Formula & Symmetry & Case & Theory & Remark & Result \\
\hline
Ru_1 on Ir(100) & - & - & r2SCAN+rVV10 & - & adatom–Ir bond length (shortest) at the most stable site 2.53 angstrom; height h at the preferred adsorption site, above the top atom of the clean surface 1.67 angstrom; Bader charge at the preferred adsorption site 0.32 e; adatom local spin magnetic moment, magnitude, by Hirshfeld analysis at the energetically most favourable site 2.01 μ_B \\
hafnium monosilicide (HfSi) & No. 62 & ideal stoichiometry & RPBE + transition-state theory with r2SCAN vibrations & the same calculation in r2SCAN missed its lab check on diffusion in compounds; a lower path may exist & activation energy for net-transport (non-tracer) diffusion of whole formula units along the a axis at 300 °C 5.51 eV; common logarithm of the a-axis net-transport diffusivity (not the tracer value) of whole formula units in cm²/s at 100 °C -73.9; common logarithm of the a-axis net-transport diffusivity (not the tracer value) of whole formula units in cm²/s at 300 °C -47.9; common logarithm of the a-axis net-transport diffusivity (not the tracer value) of whole formula units in cm²/s at 400 °C -40.7 \\
OH-terminated amorphous TiO$_{2}$ (4.1 OH nm⁻²) & - & bis(ethylcyclopentadienyl)ruthenium adsorbed on a full inhibitor layer of butanethiol (bound by BuSH + OH* → C4H9S* + H2O; 2.7 per nm²), less one molecule per cell,, cell footprint 1.46 nm², gas pressure set to 10 Pa & transition-state theory on r2SCAN+rVV10 & not checked against measurements; one patch of a glass that a learned potential made; with estimated vibrations & log10(equilibrium coverage) of the molecularly adsorbed species at 250 °C, as a fraction of sites and with reactions neglected -7.2 \\
otherwise H-covered Si(001)-2×1 & - & reaction SiH3CH3(g) → SiH3* + CH3* (dissociative adsorption) at the two atoms of one dimer (bare Si and bare Si), 2.36 nm² cell & RPBE//r2SCAN+rVV10 & r2SCAN+rVV10 missed its lab check on barriers & E$_{a}$ from the adsorbed state 1.22 eV; energy of the transition state above the separated reactants 1.41 eV; activation energy for the back reaction 3.10 eV; overall barrier height, largest energy difference between any state and a later, higher one 1.41 eV \\
m-zirconium oxide & - & (H$_{i}$ + H$_{i}$) complex, charge +1, spin 1/2, about C1 symmetry, nucleus: Zr with 7 O at 2.07 to 2.27 Å, 3.25 Å from the atom with the most spin & PBEsol on HSE06 geometries & hardly checked against measurements for such a metal; this charge is never the stable one; much of the isotropic part may be the PAW potential's error; the isotropic part is numerically unsure by about 3 MHz; the orbital term is left out, and may be large; the isotropic part lacks core polarization & a$_{iso}$(⁹¹Zr) 18.6 MHz \\
Cl loss from SiF$_{3}$Cl⁺ to give SiF$_{3}$⁺ in the gas phase & - & - & ωB97M-V//ωB97X-D3(BJ) & not checked against measurements & dissociation energy D_0 1.54 eV \\
Co-decorated Σ5 (310)[001] symmetric tilt GB in face-centred cubic Cu & - & solute in place of Cu, solute density per area 4.95 nm⁻² & LDA + Landauer transport & the same calculation in r2SCAN missed its lab check on pure metals' clean boundaries; the functionals differ widely on the added resistance; what a magnetic solute adds depends strongly on the functional & spin-up resistance-area product 0.381 fΩ m²; spin-resolved specific resistance (spin down) 1.65 fΩ m² \\
amorphous Si3N4 with 4.3 F and 4.3 NH per nm² & - & surface Si atom (bonded to F and 2 N, and to O of the adsorbate; 0.7 Å below the adsorbate-free surface's top heavy atom) beside reacted H2O (split into OH (on Si) and H (on N)), adsorbed at an areal density of 0.86/nm² & r2SCAN on r2SCAN+rVV10 geometries & one small patch, and a learned potential made the glass; the surface is metastable, as it has a lower form; other products may be lower & Si Bader charge (ground state) 3.16 e; Q$_{Bader}$ of Si (final state, incl. core-hole charge) 3.25 e \\
polar orthorhombic (Pca21) HfO$_{2}$ with Sr on 3.12% of the cation sites and compensating vacancies on 1.56% of the O sites & - & (111) thin film, +3% epitaxial strain, one Hf$_{31}$SrO$_{63}$ SQS supercell, lowest unconstrained path found for ferroelectric switching of 32 f.u. & HSE06 on r2SCAN+rVV10 geometries & not checked against measurements; the path passes a structure below both polar states & switching barrier E$_{b}$ 23.0 meV per formula unit \\
single gas-phase pair of neutral Br and Ba atoms & - & lowest electronic state obtained, classical binary collision, repulsive part of the potential only, energy in the centre-of-mass frame & scalar-relativistic ωB97M-V & not checked against measurements & σ$_{MT}$(E = 100 eV) 5.74 Å²; σ$_{MT}$(E = 300 eV) 3.46 Å²; σ$_{MT}$(E = 1000 eV) 1.84 Å²; σ$_{MT}$(E = 3000 eV) 0.962 Å² \\
amorphous In-Zn mixed oxide with a molar In-to-Zn ratio of 2:1 & - & O atom (bonded to 1 In and 3 Zn; 3.22 Å from the defect) at an O vacancy (charge +2; the missing O was bonded to 3 In and 1 Zn; nearest metals In at 2.1 Å, In at 2.2 Å, Zn at 2.3 Å, In at 2.7 Å and Zn at 3.2 Å) & HSE06 on r2SCAN geometries & such values missed their lab check; a learned potential made the glass; includes a lasting rearrangement of the glass; the sign means little, as η is near 1 & ¹⁷O quadrupole coupling C_Q (eQV_zz/h) 2.17 MHz \\
gaseous NbO(OH) & - & name: hydroxooxoniobium & ωB97M-V//ωB97X-D3(BJ) & - & ground-state spin multiplicity (2S + 1) 3 \\
the gas-phase dissociative ionization e⁻ + TeF2 → TeF + F⁺ + 2 e⁻ & - & - & CCSD(T)//ωB97X-D3(BJ) & not checked against measurements & thermochemical threshold E$_{th}$(0 K) 21.03 eV \\
α-cristobalite SiO2(101) with 4.9 single silanols per nm² & - & band of the bend of OH bonded to Si (the 3rd highest in wavenumber of 3 such; one mode per cell) at the reacting site after the step O-H* + Mo(NtBu)2(NMe2)2 → O-Mo(NtBu)2(NMe2)* + HNMe2, 1.6 nm² cell & rev-vdW-DF2 & such values missed their lab check in r2SCAN+rVV10; the product may have lower forms; less sure, as it couples to atoms that were held & harmonic frequency ω 885 cm-1 \\
Si$_{2}$H$_{6}$* → SiH$_{3}$SiH$_{2}$* + H* on Mo(110) precovered with 4.5 N(CH$_{3}$)$_{2}$/nm² & - & surface cell area 1.12 nm² & harmonic transition-state theory on optB88-vdW//rev-vdW-DF2 & the same calculation in rev-vdW-DF2 missed its lab check on clean surfaces' barriers; the layer rearranges into a higher form than its reference, and a lower one may exist; an adsorbed state may be short-lived; the saddle is mainly another motion than the bond's breaking & lg(k$_{rev}$/s⁻¹) at 300 °C, site-normalised, unit coverages -8.8 \\
quartz-type germanium oxide & - & P$_{Ge}$ & r2SCAN meta-GGA & - & phosphorus Bader net charge at a total defect charge of +1 3.93 e \\